Calculated properties

SrNiSi<sub>2</sub> [R-3m], (10-10) surface plane, film 4.5 angstroms in thickness / r2SCAN+rVV10 / WF: 3.39 eV
W<sub>2</sub>MoGe<sub>2</sub>Si<sub>4</sub> [I4mm], (110) surface plane, film 4.6 angstroms in thickness / DFT-r2SCAN / surface energy σ: 2.10 J/m2
Ca<sub>2</sub>Pt<sub>4</sub>Zn<sub>3</sub>Ga [P-4m2], Ga<sub>Pt</sub><sup>0</sup> center (site 1 of 3), 30-atom host supercell / AM05 / density of states within about 0.4 eV of the Fermi energy: 0.378 states/eV per atom
Cd<sub>2</sub>Hg<sub>3</sub>ZnS<sub>6</sub> [P3m1], As<sub>S</sub> center (site 5 of 6), 1 in every 24 substituted / r2SCAN+D4 / ΔE<sub>sub</sub>: 2.27 eV
K<sub>3</sub>Sb<sub>2</sub> [C2/c], (110) surface plane, film 19.3 angstroms in thickness / DFT-HSE06 / density of states within about 0.2 eV of the Fermi energy: 0.430 states/eV per atom
CaMg2Cu2 [I4/mmm], (100) surface, 4.2 Å film / r2SCAN+D3(BJ)-ATM (remark: doubtful) / density of states within about 0.2 eV of the Fermi energy: 0.407 states/eV per atom
Zr2In9 [P-3m1], Ta substituting for Zr, 1 in 6 / DFT-PBEsol / density of states within about 0.4 eV of the Fermi energy: 0.446 states/eV per atom
TaRhAl<sub>2</sub> [P4/mmm] / WC (remark: doubtful) / average band velocity magnitude at E<sub>F</sub>: 5.010 10⁵ m/s
ordered CsCuS<sub>0.5</sub>Se<sub>0.5</sub> [Amm2], (010) surface plane, film 8.0 angstroms in thickness / HSE12s / theoretical minimum direct energy gap: 1.353 eV
Rh<sub>2</sub>Co<sub>3</sub>Ru [P-1] / SevenNet-l3i5 (machine-learned potential) (remark: doubtful: it relaxed to a cell whose proportions differ from the given one's by over 8%) / B<sub>0</sub>: 251 GPa
CmAs [Fm-3m], (001) surface plane, film 14.5 angstroms in thickness / HISS / density of states within about 0.2 eV of the Fermi energy: 0.054 states/eV per atom / spin polarization ratio near the Fermi energy: 96.79 % / maximum atom-resolved spin moment: 6.840 Bohr magnetons
IrCoAl<sub>2</sub> [P4/mmm], (110) surface plane, film 8.3 angstroms in thickness / DFT-PBEsol / density of states within about 0.2 eV of the Fermi energy: 0.604 states/eV per atom / maximum atom-resolved spin moment: 0.000 Bohr magnetons
Pt<sub>4</sub>PdAu [P4/mmm], Pt<sub>Au</sub><sup>0</sup> center, 24 atoms per supercell, pure elements as reference / BEEF-vdW / E<sub>form</sub>: -0.02 eV
CdHg<sub>2</sub>SSe<sub>2</sub> [Cmc2<sub>1</sub>] / Stillinger-Weber (force field) / cell volume per atom: 27.0 Å3/atom
ordered PdGa<sub>0.25</sub>Al<sub>0.75</sub> [R3], Vac<sub>Pd</sub><sup>0</sup> center (13-fold site), 32 atoms per supercell, pure elements as reference / DFT-r2SCAN / E<sub>form</sub>: 2.18 eV
Sb<sub>2</sub>Te<sub>5</sub>, Vac<sub>Sb</sub><sup>0</sup> center in a sheet, 35-site supercell, μ_Sb at the Sb-rich limit / DFT-HSE06 (remark: doubtful: it includes the strain energy of another functional's geometry) / E<sub>form</sub>: 1.41 eV
PdNi2Si2 [P4/mbm] / DFT-PBEsol / B<sub>0</sub>: 207 GPa
ordered Hf<sub>0.5</sub>Zr<sub>0.5</sub>TaSi [I4mm] / DFT-PBEsol / B<sub>0</sub>: 168 GPa
ordered Zr<sub>0.5</sub>Ti<sub>0.5</sub>NbN<sub>2</sub> [P3m1], (11-20) surface plane, film 6.0 angstroms in thickness / DFT-r2SCAN / surface energy σ: 2.58 J/m2
Pb<sub>2</sub>Cd<sub>2</sub>SnSe<sub>5</sub> [C2/m], Vac<sub>Cd</sub><sup>0</sup> center, 30 atoms per supercell, pure elements as reference / DFT-HSE06 (remark: doubtful: it includes the strain energy of another functional's geometry) / E<sub>form</sub>: 1.23 eV
TaRh<sub>6</sub>Pt<sub>5</sub> [Cmmm] / MACE-MPA-0 (machine-learned potential) / B<sub>0</sub>: 268 GPa
InSbSSe2, neutral Se-on-In antisite in a sheet, 35-atom cell / HSE12 (remark: doubtful) / electron affinity (EA): 4.35 eV
ilmenite NiTiO3 [R-3], V substituting for Ti, 1 in 8 / mBEEF (remark: not the ground state; doubtful: the run may have ended in a false, metastable or unconverged electronic or spin state) / total spin magnetic moment of the cell: 17 Bohr magnetons
In<sub>5</sub>S<sub>8</sub> [I-4m2], Vac<sub>S</sub><sup>0</sup> center (4-fold site), 26-site supercell, μ_S at the S-rich limit / r2SCAN+D3(BJ)-ATM+SOC (remark: doubtful: it includes the strain energy of another functional's geometry) / E<sub>form</sub>: -0.69 eV